DFT (PBE) predicts that neutral Si_C (site 2 of 5) in ordered Sn0.2Si0.8C (space group R3m) (40-atom host supercell, chemical potentials taken from the elemental phases) (remark: doubtful: it includes the strain energy of another functional's geometry) has a formation energy E_f of 4.55 eV.
optB88-vdW predicts that neutral Va_Se (site 3 of 3) in ordered WS0.5Se1.5 (space group P3m1) (24-atom host supercell, chemical potentials taken from the elemental phases) (remark: doubtful: it includes the strain energy of another functional's geometry) has a formation energy E_f of 2.52 eV.
r2SCAN+rVV10 gives a neutral O vacancy (3-fold site) in γ-HMnO2 (space group P21/c) (32-atom cell, from the pure elements) (remark: doubtful: it includes the strain energy of another functional's geometry) a formation energy E_f of 4.01 eV.
DFT (PBEsol) predicts that neutral Sn_Mg in D019 SnMg3 (Sn-rich environment, 24 atoms per supercell) has a formation energy E_f of -0.21 eV.
DFT (PBEsol) gives neutral Va_Ga in NbGaO4 (space group Pmc21) (24-atom host supercell, chemical potentials taken from the elemental phases) a formation energy E_f of 5.54 eV.
DFT (PBE) predicts that neutral Va_Mo in ordered W0.5Mo0.5O3 (space group P4mm) (32-atom host supercell, chemical potentials taken from the elemental phases) (remark: doubtful: it includes the strain energy of another functional's geometry) has a formation energy E_f of 15.43 eV.
DFT (PBEsol) predicts that neutral B_P (4-fold site) in InBP2 (space group R3m) (28-atom host supercell, chemical potentials taken from the elemental phases) has a formation energy E_f of 0.93 eV.
PBE+D3(BJ) predicts that neutral Va_N (site 5 of 6) in GaIn2N3 (space group P3m1) (36-atom host supercell, chemical potentials taken from the elemental phases) (remark: doubtful: it includes the strain energy of another functional's geometry) has a formation energy E_f of 1.28 eV.
optB88-vdW gives neutral H_i in TiTa2C3 (space group Immm) (30-atom host supercell, chemical potentials taken from the elemental phases) (remark: doubtful: it includes the strain energy of another functional's geometry) a formation energy E_f of 1.96 eV.
DFT (PBE) predicts that neutral Zr_i in In6Au6Zr3Hf (space group Fmm2) (32-atom host supercell, chemical potentials taken from the elemental phases) has a formation energy E_f of 1.07 eV.
PET-OMat-S (machine-learned potential) predicts that neutral Fe_Ni in NiFe2 (space group Immm) (Fe-rich environment, 27 atoms per supercell) has a formation energy E_f of 0.35 eV.
DFT (LDA) gives neutral Va_Na in CoFeNa2F6 (space group C2/m) (30-atom host supercell, chemical potentials taken from the elemental phases) a formation energy E_f of 2.48 eV.